Computed values

| formula | method | remark | result |
|---|---|---|---|
| loss of one Li atom from Li(O$_2$CH) to give O$_2$CH in the gas phase | r2SCAN-D4//ωB97X-D3(BJ) | not checked against measurements | bond dissociation energy at 0 K 4.96 eV |
| gaseous Si(SiMe3)(OMe)3 | PBE0-D3(BJ) | - | dipole moment 1.07 D; HOMO energy -7.05 eV; computed HOMO-LUMO gap 6.80 eV; zero-point energy 630.3 kJ/mol; standard entropy at 298 K 586 J/(mol K); harmonic wavenumber of the strongest infrared band 1134 cm-1 |